{"formula": "calcium oxalate", "sg": "Pmna, no. 53", "case": "(100) surface plane, top layer 2 O, then C, from the bulk band edges", "xc": "r2SCAN", "ionization potential [eV]": 7.40}
{"formula": "β-lithium beryllium silicate", "case": "(010) surface plane, top layer O, then LiBe, O and O, from the bulk band edges", "xc": "r2SCAN", "ionization potential [eV]": 7.06}
{"formula": "AgCd2AlO4", "sg": "I-42m, no. 121", "case": "(110) surface plane, top layer O, then 2 Cd, from the bulk band edges", "xc": "HSE06", "ionization potential [eV]": 6.33}
{"formula": "Re3S4Br", "sg": "P2_1/c, no. 14", "case": "(001) surface plane, top layer S, then ReS2, from the bulk band edges", "xc": "HSE06", "ionization potential [eV]": 6.49}
{"formula": "Sn5O6", "sg": "P2_1/c, no. 14", "case": "(100) surface plane, top layer Sn, then O and O, from the bulk band edges", "xc": "HSE06", "ionization potential [eV]": 5.16}
{"formula": "ordered Mg0.25Zn0.75Se", "sg": "I-42m, no. 121", "case": "(102) surface plane, top layer MgZn3Se4, then MgZn3Se4, from the bulk band edges", "xc": "HSE06", "ionization potential [eV]": 6.47}
{"formula": "Sr6ScGa(BO3)6", "sg": "R-3, no. 148", "case": "(11-20) surface plane, top layer SrO, then Sr, from the bulk band edges", "xc": "r2SCAN", "ionization potential [eV]": 4.31}
{"formula": "BaAu2P4", "sg": "Fddd, no. 70", "case": "(013) surface plane, top layer P, then P and BaAu2, from the bulk band edges", "xc": "HSE06", "ionization potential [eV]": 4.37}
{"formula": "RbSbO2", "sg": "C2/c, no. 15", "case": "(11-1) surface plane, top layer O, then Sb, from the bulk band edges", "xc": "r2SCAN", "ionization potential [eV]": 5.13}
{"formula": "YScO2S", "sg": "P4mm, no. 99", "case": "(100) surface plane, top layer a half-occupied layer of ScOS, then YO, from the bulk band edges", "xc": "r2SCAN", "ionization potential [eV]": 5.74}
{"formula": "Cu2MgGeSe4", "sg": "I-42m, no. 121", "case": "(101) surface plane, top layer a half-occupied layer of Mg, then Se, from the bulk band edges", "xc": "r2SCAN", "ionization potential [eV]": 5.19}
{"formula": "AgCd2InS4", "sg": "I-42m", "case": "(110) surface, ending in AgInS2 over Cd2S2, from the bulk band edges", "xc": "HSE06", "ionization potential [eV]": 6.41}
{"formula": "Cu2NiMn3O8", "sg": "R-3m, no. 166", "case": "(01-12) surface plane, top layer a half-occupied layer of Cu, then Mn2O4, from the bulk band edges", "xc": "r2SCAN", "ionization potential [eV]": 5.04}
{"formula": "potassium hydroxide", "sg": "P2_1/c, no. 14", "case": "(100) surface plane, top layer H, then O, from the bulk band edges", "xc": "r2SCAN", "ionization potential [eV]": 3.92}
{"formula": "ordered In0.75Al0.25Sb", "sg": "I-42m, no. 121", "case": "(110) surface plane, top layer Sb, then 2 In, from the bulk band edges", "xc": "r2SCAN+rVV10", "ionization potential [eV]": 4.79}
{"formula": "molybdenum dinitride", "sg": "P6_3/mmc, no. 194", "case": "(10-10) surface plane, top layer Mo, then 4 N, from the bulk band edges", "xc": "HSE06", "ionization potential [eV]": 4.49}